ZrSnSe4, ultrathin sheet by GGA-PBEsol (remark: doubtful) → work function 5.82 eV
Pt2Mo-type VNi2 (space group Immm), (001) surface, 3.8 Å film by r2SCAN meta-GGA → calculated band gap 0.00 eV
HfSiO4 (space group I41/amd), Bi substituting for Hf, 1 in 6 by GGA-PBE (remark: doubtful) → net spin moment of the cell 0.098 μB, largest spin moment on one atom 0.024 μB
PbSnSeTe (space group R3m), (11-20) surface, 6.7 Å film by HSE06@PBE → calculated smallest direct gap 1.147 eV